crystal & symmetry & system & theory & remark & result \\
\hline
ZrHfO4 & Pc, monoclinic & carbon-for-oxygen substitution complexed with a vacant oxygen site (CO–VO), polar orthorhombic phase, Hf and Zr in alternate (001) planes, charge +1, spin 1/2, on the O site with 2 Hf and 2 Zr at a mean 2.19 Å and the O site with 2 Hf and 2 Zr at a mean 2.19 Å, about C1 symmetry, nucleus: O with 2 Hf at 2.06 to 2.12 Å and 1 Zr at 2.11 Å, 2.83 Å from the atom with the most spin & PBEsol on HSE06 geometries & this charge is never the stable one & ¹⁷O A_iso -6.34 MHz; axial component of the ¹⁷O hyperfine tensor, (A∥ − A_iso)/2 -4.99 MHz; ¹⁷O C_Q 1.09 MHz; site spin magnetisation (Voronoi-cell integration) 0.033 electrons \\
baddeleyite-type HfO2 & - & arsenic-for-hafnium substitution (AsHf), charge -2, spin 1/2, about C1 symmetry, nucleus: O with 2 Hf at 1.96 to 1.97 Å, 2.6 Å from the atom with the most spin & PBEsol on HSE06 geometries & this charge is never the stable one & ¹⁷O A_iso -25.7 MHz; axial component of the ¹⁷O hyperfine tensor, (A∥ − A_iso)/2 -4.66 MHz; ¹⁷O C_Q 0.74 MHz; site spin magnetisation (Voronoi-cell integration) 0.040 electrons \\
alpha-quartz SiO2 & P3221, trigonal & carbon-for-oxygen substitution complexed with a germanium-for-silicon substitution (CO–GeSi), charge 0, spin 1, about C1 symmetry, nucleus: O with 2 Si at 1.61 to 1.62 Å, 2.75 Å from the atom with the most spin & hybrid DFT (HSE06) & - & ¹⁷O A_iso -12.2 MHz; axial component of the ¹⁷O hyperfine tensor, (A∥ − A_iso)/2 -2.19 MHz; ¹⁷O C_Q -5.12 MHz; nuclear quadrupole coupling asymmetry η 0.21; site spin magnetisation (Voronoi-cell integration) 0.033 electrons; local s-channel spin population (PAW-sphere projection) 0.003 electrons \\
4H-SiC & - & nitrogen interstitial complexed with an oxygen interstitial (N_i–O_i), 4H polytype, charge +2, spin 1/2, about Cs symmetry, nucleus: O with 1 C at 1.43 Å and 2 Si at 1.71 to 1.74 Å, part of the defect, 2.11 Å from the atom with the most spin & DD-PBE0 on HSE06 geometries & - & ¹⁷O A_iso -0.43 MHz; axial component of the ¹⁷O hyperfine tensor, (A∥ − A_iso)/2 -2.40 MHz; ¹⁷O C_Q 8.76 MHz; site spin magnetisation (Voronoi-cell integration) 0.015 electrons \\
ZnGaInO4 & P2/m, monoclinic & zinc-on-gallium antisite defect complexed with a zinc-on-gallium antisite defect (ZnGa–ZnGa), Ga and Zn ordered in rows, charge -1, spin 1/2, about Cs symmetry, nucleus: O with 1 Zn at 1.98 Å and 3 In at 2.17 Å, 2.87 Å from the atom with the most spin & PBEsol on HSE06 geometries & - & ¹⁷O A_iso -5.09 MHz; axial component of the ¹⁷O hyperfine tensor, (A∥ − A_iso)/2 -8.86 MHz; ¹⁷O C_Q -0.67 MHz; site spin magnetisation (Voronoi-cell integration) 0.053 electrons \\
monoclinic ZrO2 & P21/c & As on O's site, charge 0, spin 1/2, on the O site with 3 Zr at a mean 2.09 Å, about C1 symmetry, nucleus: O with 3 Zr at 2.03 to 2.29 Å, 2.62 Å from the atom with the most spin & hybrid DFT (HSE06) & this charge is never the stable one & ¹⁷O A_iso -21.5 MHz; axial component of the ¹⁷O hyperfine tensor, (A∥ − A_iso)/2 -11.7 MHz; ¹⁷O C_Q -0.55 MHz; nuclear quadrupole coupling asymmetry η 0.84; site spin magnetisation (Voronoi-cell integration) 0.076 electrons; local s-channel spin population (PAW-sphere projection) 0.003 electrons \\
Si2N2O & Cmc21, orthorhombic & nitrogen-on-oxygen antisite defect (NO), charge 0, spin 1/2, about Cs symmetry, nucleus: O with 2 Si at 1.62 Å, 5.19 Å from the atom with the most spin, mean of 2 alike & PBEsol on HSE06 geometries & - & ¹⁷O A_iso -3.56 MHz; axial component of the ¹⁷O hyperfine tensor, (A∥ − A_iso)/2 -0.78 MHz; ¹⁷O C_Q -5.00 MHz; site spin magnetisation (Voronoi-cell integration) 0.005 electrons \\
alpha-Al2O3 & R-3c, rhombohedral & native oxygen interstitial (O_i), charge +2, spin 1, about C1 symmetry, nucleus: O with 1 O at 1.33 Å and 1 Al at 1.87 Å, part of the defect and with the most spin & PBEsol on HSE06 geometries & a lower, rearranged state exists; the ground state is unsure & ¹⁷O A_iso -37.5 MHz; axial component of the ¹⁷O hyperfine tensor, (A∥ − A_iso)/2 -25.5 MHz; ¹⁷O C_Q -12.6 MHz; site spin magnetisation (Voronoi-cell integration) 0.633 electrons \\
wurtzite ZnO & P63mc & Au on Zn's site, charge 0, spin 1/2, about Cs symmetry, nucleus: O with 4 Zn at 1.98 to 2.00 Å, 3.02 Å from the atom with the most spin & PBEsol on HSE06 geometries & - & ¹⁷O A_iso -26.5 MHz; axial component of the ¹⁷O hyperfine tensor, (A∥ − A_iso)/2 -5.25 MHz; ¹⁷O C_Q 0.82 MHz; site spin magnetisation (Voronoi-cell integration) 0.038 electrons \\
rock-salt MgO & - & boron-for-magnesium substitution (BMg), charge 0, spin 1/2, about C3v symmetry, nucleus: O with 1 B at 1.53 Å and 5 Mg at 2.09 to 2.38 Å, 1.53 Å from the atom with the most spin, mean of 3 alike & hybrid DFT (HSE06) & - & ¹⁷O A_iso -62.1 MHz; axial component of the ¹⁷O hyperfine tensor, (A∥ − A_iso)/2 -5.98 MHz; ¹⁷O C_Q -4.31 MHz; nuclear quadrupole coupling asymmetry η 0.05; site spin magnetisation (Voronoi-cell integration) 0.043 electrons; local s-channel spin population (PAW-sphere projection) 0.006 electrons \\
rutile TiO2 & - & vacant oxygen site (VO), charge 0, spin 1, about C1 symmetry, nucleus: O with 3 Ti at 1.88 to 1.98 Å, 5.8 Å from the atom with the most spin & r2SCAN on HSE06 geometries & in a test radical the isotropic part was over 25% off the all-electron value & ¹⁷O A_iso 2.26 MHz; axial component of the ¹⁷O hyperfine tensor, (A∥ − A_iso)/2 -1.25 MHz \\
rutile GeO2 & P42/mnm & vacancy of Ge, charge -2, spin 1, about Ci symmetry, nucleus: O with 3 Ge at 1.86 to 1.93 Å, 2.55 Å from the atom with the most spin, mean of 2 alike & DD-PBE0 on HSE06 geometries & - & ¹⁷O A_iso -2.57 MHz; axial component of the ¹⁷O hyperfine tensor, (A∥ − A_iso)/2 -2.22 MHz; ¹⁷O C_Q 7.59 MHz; site spin magnetisation (Voronoi-cell integration) 0.022 electrons \\
β-Ga2O3 & C2/m, monoclinic & vacant gallium site (VGa), charge -2, spin 1/2, on the Ga site with 4 O at a mean 1.84 Å, about Cs symmetry, nucleus: O with 4 Ga at 1.87 to 2.10 Å, 2.72 Å from the atom with the most spin, mean of 2 alike & r2SCAN on HSE06 geometries & the state is in doubt; in a test radical the isotropic part was over 25% off the all-electron value & ¹⁷O A_iso -5.24 MHz; axial component of the ¹⁷O hyperfine tensor, (A∥ − A_iso)/2 -6.20 MHz \\
hexagonal La2O3 & P-3m1, trigonal & vacant lanthanum site (VLa), charge -2, spin 1/2, about Cs symmetry, nucleus: O with 4 La at 2.36 to 2.55 Å and 1 O at 2.41 Å, part of the defect, 2.41 Å from the atom with the most spin & hybrid DFT (HSE06) & this charge is never the stable one; the state is in doubt & ¹⁷O A_iso -41.5 MHz; axial component of the ¹⁷O hyperfine tensor, (A∥ − A_iso)/2 -46.5 MHz; ¹⁷O C_Q -5.24 MHz; nuclear quadrupole coupling asymmetry η 0.13; site spin magnetisation (Voronoi-cell integration) 0.287 electrons; local s-channel spin population (PAW-sphere projection) 0.007 electrons \\
zircon-type HfSiO4 & - & vacant oxygen site complexed with a vacant silicon site (VO–VSi), charge -3, spin 1/2, about Cs symmetry, nucleus: O with 2 Hf at 1.92 to 1.98 Å, 4.51 Å from the atom with the most spin & DD-PBE0 on HSE06 geometries & - & ¹⁷O A_iso -5.16 MHz; axial component of the ¹⁷O hyperfine tensor, (A∥ − A_iso)/2 -2.72 MHz; ¹⁷O C_Q 1.62 MHz; site spin magnetisation (Voronoi-cell integration) 0.037 electrons \\
cassiterite (SnO2) & - & nitrogen-for-oxygen substitution (NO), charge 0, spin 1/2, about C2v symmetry, nucleus: O with 3 Sn at 2.06 to 2.07 Å, 2.93 Å from the atom with the most spin, mean of 4 alike, the higher in isotropic coupling's size of 2 such & hybrid DFT (HSE06) & - & ¹⁷O A_iso -2.64 MHz; axial component of the ¹⁷O hyperfine tensor, (A∥ − A_iso)/2 -2.41 MHz; ¹⁷O C_Q 6.50 MHz; nuclear quadrupole coupling asymmetry η 0.08; site spin magnetisation (Voronoi-cell integration) 0.012 electrons; spin-up minus spin-down p occupation in the atom's PAW sphere 0.010 electrons \\